Task: estimate the transition-state theory on optB88-vdW//r2SCAN+rVV10 result for the reaction O-H* + HfCl4 → O-HfCl3* + HCl at a full inhibitor layer of pyrrole (bound by pyrrole + OH* → C4H4N* + H2O; 3.3 per nm²), less one molecule per cell, on a-HfO2 with a surface OH coverage of 6.7 per nm² (lateral cell area 1.19 nm², under 10 Pa of gas) (remark: not checked against measurements; one patch of a glass that a learned potential made; with estimated vibrations).
Answer: Arrhenius activation energy at 250 °C, relative to the adsorbed state 1.33 eV, common logarithm of the forward reaction rate coefficient (per second, from the adsorbed state) at 250 °C 0.3, log10 of the backward rate constant (s⁻¹) at 250 °C 10.2, log10 k in s⁻¹ for the product desorption step at 250 °C 12.4 and log10 of the reactive sticking coefficient at 250 °C 0.0

Q: What does transition-state theory on optB88-vdW//r2SCAN+rVV10 give for the reaction Mo(C6H6)2 → C12H11Mo* + H* (by C-H scission) at a full inhibitor layer of aniline (bound by aniline → C6H6N* + ½ H2; 2.6 per nm²), less one molecule per cell, on bare molybdenum(110) (lateral cell area 1.54 nm², under 10 Pa of gas) (remark: not checked against measurements; with estimated vibrations)?
A: The Arrhenius activation energy at 250 °C, relative to the adsorbed state is 0.26 eV, the common logarithm of the forward reaction rate coefficient (per second, from the adsorbed state) at 250 °C is 10.5 and the log10 of the backward rate constant (s⁻¹) at 250 °C is 3.8.

Q: What does transition-state theory on r2SCAN+rVV10 give for the reaction Ta(NMe2)5 → Ta(NMe2)4* + NMe2* (Ta(NMe2)5 = pentakis(dimethylamido)tantalum) at a full inhibitor layer of acetylacetone (enol) (bound by Hacac → C5H7O2* + ½ H2; 2.7 per nm²) on bare tungsten(110) (lateral cell area 1.48 nm², under 10 Pa of gas) (remark: not checked against measurements; from a constrained structure, not a true saddle; with estimated vibrations)?
A: The Arrhenius activation energy at 250 °C, relative to the adsorbed state is 4.93 eV, the log10(A / s⁻¹) for the reaction from the adsorbed state at 250 °C is 9.6, the common logarithm of the forward reaction rate coefficient (per second, from the adsorbed state) at 250 °C is -37.9 and the log10 of the reactive sticking coefficient at 250 °C is -50.7.

Q: What does transition-state theory on optB88-vdW//r2SCAN+rVV10 give for the reaction [C6H14Si]H* + RuO4 → [C6H14Si]ORuO2(OH)* at a full inhibitor layer of butyl(dimethylamino)dimethylsilane (bound by SiMe2(nBu)(NMe2) + H* → SiC6H15* + C2H7N; 2.1 per nm²), less one molecule per cell, on amorphous SiO2 with 4.1 OH per nm² (1.45 nm² cell, gas at 10 Pa) (remark: not checked against measurements; one patch of a glass that a learned potential made; the slab has a lower form; with estimated vibrations)?
A: The Arrhenius activation energy at 250 °C, relative to the adsorbed state is 1.01 eV, the common logarithm of the forward reaction rate coefficient (per second, from the adsorbed state) at 250 °C is 2.3, the log10 of the backward rate constant (s⁻¹) at 250 °C is -0.2 and the log10 of the reactive sticking coefficient at 250 °C is -8.8.